Formula & Symmetry & Case & Theory & WF (of the face with F) [eV] \\
\hline
TiN (titanium nitride) & Fm$\bar{3}$m & (100) cleavage through a layer of substitutional F on N sites, 2.79 F/nm² (1 per 4 in-plane primitive cells), charge-neutral cell, cleavage between planes 2.12 Å apart, Ti and N outermost on both faces, F on the relaxed post-cleavage surface & r2SCAN & 3.0 \\